Simulation summary

- indium zinc oxide (amorphous, 1 In per 3 Zn), In atom (bonded to 6 O; 3.97 Å from the defect) at an O vacancy holding two H (charge +2; as one H on metal and a hydroxyl; the missing O was bonded to 1 In and 3 Zn; nearest metals Zn at 2.0 Å, Zn at 2.3 Å, Zn at 2.4 Å, In at 2.4 Å and Zn at 3.2 Å): DFT-r2SCAN (remark: such values missed their lab check, which had only other elements; a learned potential made the glass) quadrupole coupling C_Q of ¹¹⁵In -97 MHz, field-gradient asymmetry η 0.40
- Si-substituted R3m InGaZnO4 (In-site fraction 6.25%, dopant density 7.7×10²⁰ cm⁻³), Ga and Zn on separate crystal planes, periodically arranged neutral dopants, cell fixed to the undoped r2SCAN one, spin-orbit interaction omitted: LAK on r2SCAN geometries (remark: not checked against measurements) band velocity relative to the undoped band's (corrected for the array's band folding, at the Fermi surface) 0.99, spectral weight kept by the unfolded band (at the Fermi surface) 98 %, share of the band on Si (at the Fermi surface) 0.7 %, share of the band on the replaced atom before doping (at the Fermi surface) 1.8 %
- elementary step Al(N(CH3)2)3* + TiF4* → Al(N(CH3)2)3F* + TiF3* over Al3Ti(110) with Al termination: r2SCAN+rVV10//rev-vdW-DF2 (remark: this method puts whole depositions too far uphill; may include the slab's own magnetism) reaction energy (each species adsorbed separately) 0.81 eV
- fluorinated rutile SnO2 (110) facet with 9.3 × 10¹⁴ F atoms/cm², reaction Sn* + 4 F* + 3 SiCl4(g) → Sn vacancy + SnFCl3(g) + 3 SiFCl3(g) at a top Sn atom (originally bonded to 5 O and 1 F), cell area 1.29 nm²: RPBE//r2SCAN+rVV10 (remark: r2SCAN+rVV10 missed its lab check on which materials etch; sensitive to the slab's thickness) overall reaction energy per atom removed 0.22 eV
- clean Ru(0001), tetrakis(dimethylamido)hafnium adsorbed on a full inhibitor layer of HCOOH (bound by HCOOH → CHO2* + ½ H2; 7.6 per nm²), less one molecule per cell,, supercell area 1.57 nm², p_gas = 10 Pa: transition-state theory on optB88-vdW//r2SCAN+rVV10 (remark: not checked against measurements; with estimated vibrations) log10 of the equilibrium fractional coverage by the intact molecule, ignoring reactions (250 °C) -5.6
- orthorhombic TiSi2 in Fddd, #70, Cr replacing Si (CrSi), a < b < c: RPBE + defect scattering theory (remark: not checked against measurements; it's magnetic in only some functionals) residual resistivity in the dilute limit (averaged over directions) 31.8 μΩ cm per at.%
- rhombohedral Sn3Sr in R-3m, #166, cell and coordinates from the r²SCAN meta-GGA: HSE06 + Boltzmann transport with a constant mean free path (remark: the same calculation in r2SCAN missed its lab check) apparent carrier density from the size of the mean Hall coefficient at 295 K 0.866 ×10²² cm⁻³, Hall mobility at 295 K per nm of mean free path 2.60 cm²/(V s)
- amorphous Si3N4 with 4.3×10¹⁴ cm⁻² NH2 and 4.3×10¹⁴ cm⁻² NH, reaction N-H* + Hf(NMe2)4 → N-Hf(NMe2)3* + HNMe2 (Hf(NMe2)4 = tetrakis(dimethylamido)hafnium) at a full inhibitor layer of trichloro(propyl)silane (bound by Si(nPr)Cl3 + H* → SiC3H7Cl2* + HCl; 2.6 per nm²), less one molecule per cell,, supercell area of 1.16 nm²: r2SCAN+rVV10 (remark: one patch of a glass that a learned potential made; the slab has a lower form) reacting H-N distance at the transition state (shorter of two) 1.10 Å, reacting H-N distance at the transition state (longer of two) 1.57 Å, reacting Hf-N distance at the transition state (shorter of two) 2.22 Å, reacting Hf-N distance at the transition state (longer of two) 3.00 Å
- Sb atom inserted into amorphous Si2N2O, q = 0, ensemble mean over amorphous models, lowest-energy site in each: HSE06 on r2SCAN geometries (remark: not checked against measurements; a learned potential made the glass; the guest binds to a flaw of the glass in some cells; the glass settled further in some cells) solution energy (against a free Sb atom) 0.32 eV
- clean Ir(111), Cl atom (bonded to Mo, and to Ir of the surface; Cl-Mo 2.57 Å, Cl-surface Ir 2.39 Å; one of 2 alike) of intact adsorbed MoCl5, adsorbate coverage of 0.98 per nm²: RPBE ΔSCF on r2SCAN+rVV10 geometries (remark: not checked against measurements; may be in another magnetic state) core-level Cl 2p3/2 binding-energy shift (relative to Cl bonded to H in gaseous HCl, after adding the adsorbate-free surface's work function) -4.06 eV
- gas-phase dissociation Ga(EtCp)Me2⁻ → Ga(EtCp)Me⁻ (rearranged) + CH3: ωB97M-V//ωB97X-D3(BJ) (remark: not checked against measurements) dissociation energy at 0 K 1.58 eV
- GaN in P63mc, ordered alloy with Si on 1 of 8 N sites, wurtzite structure, neutral Ga8N7Si cell of symmetry P3m1, in tension along [0001], other stresses relaxed: DFT-r2SCAN distance between the Ga-N neighbours that the load stretches most (at 0% tensile strain) 2.021 Å, distance between the Ga-N neighbours that the load stretches most (at 1% tensile strain) 2.037 Å, distance between the Ga-N neighbours that the load stretches most (at 2.5% tensile strain) 2.066 Å, distance between the Ga-N neighbours that the load stretches most (at 5% tensile strain) 2.134 Å, distance between the Ga-N neighbours that the load stretches most (at 7.5% tensile strain) 2.230 Å, distance between the Ga-N neighbours that the load stretches most (at 8.8% tensile strain) 2.317 Å